First-principles data

Compound, Symmetry, Functional, Result
ScPtAg2, I4/mmm, r²SCAN, zz component of the Sc electric-field-gradient tensor in its principal axis system 1.57 ×10²¹ V/m²; η_Q(Sc) 0.00; magnitude of e²qQ/h at the Sc site 8.34 MHz; position of the highest-frequency peak in the scandium NQR spectrum 1.79 MHz; zz component of the Ag electric-field-gradient tensor in its principal axis system -2.11 ×10²¹ V/m²; η_Q(Ag) 0.00
orthorhombic Ga3IrBa, "Imma, No. 74", r²SCAN, zz component of the Ba electric-field-gradient tensor in its principal axis system 5.02 ×10²¹ V/m²; η_Q(Ba) 0.58; magnitude of e²qQ/h at the Ba site 28.6 MHz; position of the highest-frequency peak in the barium NQR spectrum 15.1 MHz
orthorhombic Al5Pt2Mg, "Immm, No. 71", r²SCAN, zz component of the Mg electric-field-gradient tensor in its principal axis system 2.82 ×10²¹ V/m²; η_Q(Mg) 0.49; magnitude of e²qQ/h at the Mg site 13.6 MHz; position of the highest-frequency peak in the magnesium NQR spectrum 3.90 MHz
tetragonal Th2N2Po, "I4/mmm, No. 139", r²SCAN, zz component of the Th electric-field-gradient tensor in its principal axis system 34.5 ×10²¹ V/m²; η_Q(Th) 0.00; magnitude of e²qQ/h at the Th site 2593 MHz; position of the highest-frequency peak in the thorium NQR spectrum 778 MHz; zz component of the N electric-field-gradient tensor in its principal axis system 0.67 ×10²¹ V/m²; η_Q(N) 0.00
orthorhombic ScSi3, "Cmcm, No. 63", r²SCAN, zz component of the Sc electric-field-gradient tensor in its principal axis system -0.77 ×10²¹ V/m²; η_Q(Sc) 0.34; magnitude of e²qQ/h at the Sc site 4.09 MHz; position of the highest-frequency peak in the scandium NQR spectrum 0.867 MHz
orthorhombic SnHgCu2Te2Se2, "Fmm2, No. 42", r2SCAN+rVV10, zz component of the Te electric-field-gradient tensor in its principal axis system 35.7 ×10²¹ V/m²; η_Q(Te) 0.89; zz component of the Se electric-field-gradient tensor in its principal axis system 21.8 ×10²¹ V/m²; η_Q(Se) 0.36
HfRhGa2, Cmcm, r²SCAN, zz component of the Ga electric-field-gradient tensor in its principal axis system 4.27 ×10²¹ V/m²; η_Q(Ga) 0.16; magnitude of e²qQ/h at the Ga site 17.7 MHz; position of the highest-frequency peak in the gallium NQR spectrum 8.87 MHz
Ba5V3O12F, P63/m, r²SCAN, zz component of the V electric-field-gradient tensor in its principal axis system -2.04 ×10²¹ V/m²; η_Q(V) 0.14; magnitude of e²qQ/h at the V site 2.56 MHz; position of the highest-frequency peak in the vanadium NQR spectrum 0.548 MHz; zz component of the F electric-field-gradient tensor in its principal axis system -0.23 ×10²¹ V/m²; η_Q(F) 0.00
rhombohedral CuAsBr, "R-3m, No. 166", r2SCAN+rVV10, zz component of the Cu electric-field-gradient tensor in its principal axis system 2.83 ×10²¹ V/m²; η_Q(Cu) 0.00; magnitude of e²qQ/h at the Cu site 15.1 MHz; position of the highest-frequency peak in the copper NQR spectrum 7.53 MHz; zz component of the As electric-field-gradient tensor in its principal axis system -16.2 ×10²¹ V/m²; η_Q(As) 0.00
cubic IrAmRa2O6, "Fm-3m, No. 225", r²SCAN, zz component of the Ra electric-field-gradient tensor in its principal axis system 0.00 ×10²¹ V/m²; zz component of the Am electric-field-gradient tensor in its principal axis system 0.00 ×10²¹ V/m²; zz component of the Ir electric-field-gradient tensor in its principal axis system 0.00 ×10²¹ V/m²; zz component of the O electric-field-gradient tensor in its principal axis system 7.60 ×10²¹ V/m²; η_Q(O) 0.00; magnitude of e²qQ/h at the O site 4.70 MHz
tetragonal Sn2AlAgBa, "I-4m2, No. 119", r²SCAN, zz component of the Ba electric-field-gradient tensor in its principal axis system 2.63 ×10²¹ V/m²; η_Q(Ba) 0.00; magnitude of e²qQ/h at the Ba site 15.0 MHz; position of the highest-frequency peak in the barium NQR spectrum 7.51 MHz; zz component of the Ag electric-field-gradient tensor in its principal axis system -3.42 ×10²¹ V/m²; η_Q(Ag) 0.00
Li3AlMo2O6(AsO4)2, P-1, r²SCAN, zz component of the Al electric-field-gradient tensor in its principal axis system -0.98 ×10²¹ V/m²; η_Q(Al) 0.75; magnitude of e²qQ/h at the Al site 3.49 MHz; position of the highest-frequency peak in the aluminum NQR spectrum 0.963 MHz; zz component of the Mo electric-field-gradient tensor in its principal axis system -5.39 ×10²¹ V/m²; η_Q(Mo) 0.98